First-principles data

[PET-MAD-S 1.6 (machine-learned potential)] SnCd4Se2Te3 (R3m): compression modulus = 52 GPa
[PET-OMat-S (machine-learned potential)] AgSrTeBr (P4/nmm, No. 129): compression modulus = 30 GPa